Simulation summary

Compound, System, Theory, Remark, ΔE_vac(doped) − ΔE_vac(undoped) with ΔE_vac taken as dopant-side face minus far face [eV]
a free-standing (101) film of 6 cation layers cut from tetragonal (P42/nmc) ZrO2, "indexed on a 3.6 × 3.6 × 5.2 Å cell, with 2 H2O taken up on each face, doped with 2 Y for Zr and 1 O vacancy per 45 Å² cell, dopants in the second cation layer", r²SCAN+rVV10, not checked against measurements; includes a lasting rearrangement of the host; sensitive to the arrangement of H, -0.76